Simulation summary

Calculations on the Pd5Ag2Sn(112) surface (#139) with r2SCAN yield a work function φ of 4.58 eV.
With r2SCAN+rVV10, we obtain for the Y5Ge2Sb2(100) surface (#64) a work function φ of 4.18 eV.